1. rhombohedral Sr4ZnOS4 (R-3m, no. 166), non-spin-polarized: r2SCAN meta-GGA average volume per atom 24.5 Å³ per atom
2. cubic CuBe (Pm-3m, no. 221): r²SCAN+rVV10 calculated E_g 0.00 eV